{"compound": "wurtzite AlN", "space_group": "P63mc", "system": "Ga-Li pair (GaAl–LiAl)", "method": "DFT-HSE06", "transition level ε(+1/0) measured from the VBM [eV]": 0.46, "transition level ε(+1/0) measured down from the CBM [eV]": 5.14, "transition level ε(0/-1) measured from the VBM [eV]": 1.12, "transition level ε(0/-1) measured down from the CBM [eV]": 4.48, "transition level ε(-1/-2) measured from the VBM [eV]": 1.82, "transition level ε(-1/-2) measured down from the CBM [eV]": 3.78}
{"compound": "Al2Ge2O7", "space_group": "C2/c", "system": "neutral O vacancy, site 4e at 0 0.67 0.25, O-rich", "method": "DFT-r2SCAN", "unrelaxed E_form [eV]": 4.37, "net moment change [Bohr magnetons]": 0.0}
{"compound": "BaBi2O4", "space_group": "C2/m", "system": "O self-interstitial (O_{i})", "method": "r2SCAN+rVV10 with HSE06 band edges", "remark": "further charges may be stable", "transition level ε(0/-1) measured from the VBM [eV]": 1.93, "transition level ε(0/-1) measured down from the CBM [eV]": 1.79, "transition level ε(-1/-2) measured from the VBM [eV]": 2.04, "transition level ε(-1/-2) measured down from the CBM [eV]": 1.68}
{"compound": "SrCu3O4 (001)", "space_group": "Cmmm", "system": "top layer half a plane of Sr, then Cu3O4", "method": "DFT-r2SCAN", "tensile surface stress τ averaged over in-plane directions [N/m]": -0.3}
{"compound": "GdCo2Ge2", "space_group": "I4/mmm", "method": "DFT-r2SCAN", "formation energy [eV/atom]": -0.52}
{"compound": "CaAl4S7", "space_group": "Pmn21", "system": "Al on S's site, site 4b at 0.24 0.82 0.35", "method": "r2SCAN with HSE06 band edges", "remark": "further charges may be stable", "PL FWHM (300 K, hole capture, initial charge -1) [eV]": 0.48}
{"compound": "Cu3GaAl2Se6", "space_group": "C2", "system": "Mg on Ga's site, in the growth that favours it most", "method": "r2SCAN with HSE06 band edges", "energy of defect formation with the Fermi level at the gap centre [eV]": 0.01}
{"compound": "cubic Sc2O3", "space_group": "Ia-3", "system": "Si-on-Sc substitution (SiSc)", "method": "DFT-r2SCAN", "transition level ε(+1/-1) measured from the VBM [eV]": 4.31}
{"compound": "CuAu2F8", "space_group": "P21/c", "system": "neutral Cu-site vacancy (VCu), Cu-rich", "method": "DFT-r2SCAN", "unrelaxed E_form [eV]": 5.73, "net moment change [Bohr magnetons]": 1}
{"compound": "3R-AgAlO2", "system": "Sr-on-Ag substitution (SrAg), in equilibrium with the phases into which the crystal would decompose", "method": "r2SCAN with HSE06 band edges", "energy of defect formation with the Fermi level at the gap centre [eV]": 3.58}
{"compound": "NaLiB2N2H10", "space_group": "P-1", "system": "O-on-N substitution (ON), site 2i at 0.49 0.22 0.12, in equilibrium with the phases into which the crystal would decompose", "method": "r2SCAN with HSE06 band edges", "formation energy (charge +1, Fermi level at VBM) [eV]": -0.26, "formation energy (charge 0, Fermi level at VBM) [eV]": 3.48, "formation energy (charge -1, Fermi level at VBM) [eV]": 5.45}
{"compound": "CrV3Se6", "space_group": "P-1", "system": "(30-2) surface, ending in CrV3Se6 over CrV3Se6", "method": "DFT-r2SCAN", "surface formation energy [J m⁻²]": 0.67}
{"compound": "Cd3ZnS4", "space_group": "P-43m", "system": "N on S's site", "method": "r2SCAN with HSE06 band edges", "0–0 transition energy for electron capture starting from charge state 0 [eV]": 1.66, "reorganization energy for electron capture by the q = 0 defect [eV]": 0.34, "⟨ħω⟩ (e⁻ capture, initial q = 0) [meV]": 30, "Huang–Rhys factor (lower bound) for electron capture in the 0 charge state": 11.2, "classical nonradiative multiphonon (NMP) barrier for electron capture in charge state 0 [eV]": 1.30, "luminescence peak if a centre of charge 0 captures an electron radiatively [eV]": 1.32}
{"compound": "rocksalt BaO", "space_group": "Fm-3m", "system": "K-on-Ba substitution (KBa)", "method": "r2SCAN with HSE06 band edges", "remark": "further charges may be stable", "transition level ε(0/-1) measured from the VBM [eV]": 0.35, "transition level ε(0/-1) measured down from the CBM [eV]": 2.97}
{"compound": "Sr2TiO3F2", "space_group": "P4/nmm", "system": "antisite F on the O sublattice (FO), site 4f at 0.75 0.25 0.29", "method": "r2SCAN with HSE06 band edges", "remark": "further charges may be stable", "transition level ε(+1/0) measured from the VBM [eV]": 3.26, "transition level ε(+1/0) measured down from the CBM [eV]": 0.70}
{"compound": "Sn2O(CN2)", "space_group": "Pccn", "system": "(100) surface, top layer half a plane of N, then half a plane of C, Sn, half a plane of N and O", "method": "DFT-r2SCAN", "surface formation energy [J m⁻²]": 0.39}
{"compound": "bixbyite In2O3", "system": "vacancy-assisted diffusion of substitutional Be on In sites, q = -4", "method": "DFT-r2SCAN", "remark": "The guest and the vacancy have formal charges of one sign, so they may repel, and be kept together only by the definition", "3D migration barrier [eV]": 1.94, "highest saddle-point energy for solute jumps [eV]": 1.32}
{"compound": "SrBiO3", "space_group": "R3", "system": "(11-20) surface, ending in O over 2 O, from the bulk band edges", "method": "DFT-HSE06", "EA [eV]": 2.81}
{"compound": "BaMgSi (001)", "space_group": "Pnma", "system": "top layer Ba, then Si", "method": "DFT-r2SCAN", "tensile surface stress τ averaged over in-plane directions [N/m]": 1.7}
{"compound": "LuBiO3", "space_group": "Pnma", "system": "antisite Bi on the Lu sublattice (BiLu)", "method": "r2SCAN with HSE06 band edges", "remark": "further charges may be stable", "0–0 transition energy for electron capture starting from charge state +2 [eV]": 3.03, "reorganization energy for electron capture by the q = +2 defect [eV]": 1.09, "⟨ħω⟩ (e⁻ capture, initial q = +2) [meV]": 68, "Huang–Rhys factor (lower bound) for electron capture in the +2 charge state": 15.9, "classical nonradiative multiphonon (NMP) barrier for electron capture in charge state +2 [eV]": 0.87, "luminescence peak if a centre of charge +2 captures an electron radiatively [eV]": 1.94}
{"compound": "SrBi2B4O10 (01-1)", "space_group": "P-1", "system": "top layer O, then O and Bi", "method": "DFT-r2SCAN", "surface formation energy [J m⁻²]": 0.59}
{"compound": "orthorhombic-I HfO2", "space_group": "Pbca", "system": "F-on-O substitution (FO), site 8c at 0.13 0.71 0.37", "method": "DD-RSH-CAM", "remark": "further charges may be stable", "transition level ε(+1/-1) measured from the VBM [eV]": 6.38, "transition level ε(+1/-1) measured down from the CBM [eV]": 0.62}
{"compound": "Nb2PdS6", "space_group": "C2/m", "system": "dilute Ba solute", "method": "r2SCAN+rVV10", "remark": "it replaces S", "E_sol at the solubility limit [eV]": 2.35, "solute-induced volume change [Å³ per solute atom]": 8.6}
{"compound": "CuAl0.875In0.125Se2", "space_group": "I-42d", "system": "random substitutional alloy", "method": "DFT-r2SCAN", "mean first-shell distance R for Al–Se pairs [Å]": 2.41, "mean first-shell distance R for In–Se pairs [Å]": 2.59}
{"compound": "InSiS3", "space_group": "P-31m", "method": "r2SCAN+rVV10", "E_vac − E_CBM (monolayer) [eV]": 4.23, "geometric thickness of one layer (without vdW radii) [Å]": 3.36, "single-layer strain on separation from the parent crystal [%]": 0.0, "centre-to-centre layer separation in the crystal [Å]": 6.55, "shortest interlayer contact [Å]": 3.79}
{"compound": "BaCu2Se2", "space_group": "Pnma", "system": "Cu on Ba's site", "method": "DD-RSH-CAM", "transition level ε(0/-1) measured from the VBM [eV]": 0.03, "transition level ε(0/-1) measured down from the CBM [eV]": 2.08, "transition level ε(-1/-3) measured from the VBM [eV]": 2.06, "transition level ε(-1/-3) measured down from the CBM [eV]": 0.04}
{"compound": "AgCd2AlO4", "space_group": "I-42m", "system": "antisite Ag on the Cd sublattice (AgCd)", "method": "DFT-HSE06", "remark": "further charges may be stable", "transition level ε(+1/0) measured from the VBM [eV]": 0.07, "transition level ε(+1/0) measured down from the CBM [eV]": 1.29, "transition level ε(0/-1) measured from the VBM [eV]": 0.70, "transition level ε(0/-1) measured down from the CBM [eV]": 0.66}
{"compound": "LiRhF6", "space_group": "R-3", "system": "(0001) surface, ending in half a plane of Li over 3 F, from the bulk band edges", "method": "DFT-HSE06", "EA [eV]": 8.60}
{"compound": "α-Al2O3", "system": "Ga-Cu pair (Ga_{Al}–Cu_{i})", "method": "DFT-r2SCAN", "remark": "the host may rearrange around Ga_Al–Cu_i(-1)", "transition level ε(+1/-1) measured from the VBM [eV]": 5.60}
{"compound": "columbite-type ZnV2O6", "system": "Nd-on-Zn substitution (Nd_{Zn}), in the growth that favours it most", "method": "r2SCAN with HSE06 band edges", "energy of defect formation with the Fermi level at the gap centre [eV]": 0.87}
{"compound": "Ca6Al2O (001)", "space_group": "C2/m", "system": "top layer Ca, then Al", "method": "DFT-r2SCAN", "surface formation energy [J m⁻²]": 0.73}
{"compound": "LaCO", "space_group": "C2/m", "system": "H in an interstitial position (H_{i}), in the growth that favours it most", "method": "r2SCAN with HSE06 band edges", "formation energy (charge +1, Fermi level at VBM) [eV]": -1.49, "formation energy (charge -1, Fermi level at VBM) [eV]": 4.38}